AlN, Ca–Zn complex (Ca_Al–Zn_Al), charge +1, spin 3/2, about Cs symmetry, nucleus: N with 3 Al at 1.90 to 1.95 Å and 1 Ca at 2.22 Å, with the most spin, mean of 2 alike
functional: DD-PBE0 on HSE06 geometries
remark: a state with opposed spins is lower; the ground state is unsure
isotropic ¹⁴N hfcc: 7.36 MHz
axial part b of the ¹⁴N hyperfine interaction (A∥ = a_iso + 2b): 11.7 MHz
¹⁴N nuclear quadrupole coupling constant: 5.19 MHz
N↑ − N↓ in the atom's Voronoi cell: 0.744 electrons